{"compound": "chromium vanadate (CrVO4)", "space_group": "Cmmm, No. 65", "method": "r2SCAN+U", "G-modulus [GPa]": 105, "Young modulus [GPa]": 275}
{"compound": "Mn1 Mo2 O4", "space_group": "R-3m, No. 166", "method": "r2SCAN+U", "volumetric mass density [g/cm3]": 5.88}
{"compound": "Ba1 O4 Pb1 Ti1", "space_group": "P21, No. 4", "method": "HSE06", "theoretical direct gap Eg^dir [eV]": 4.36}
{"compound": "Al1 Cu1 Pt1", "space_group": "Pnma, No. 62", "method": "r2SCAN", "G-modulus [GPa]": 56, "Young modulus [GPa]": 153}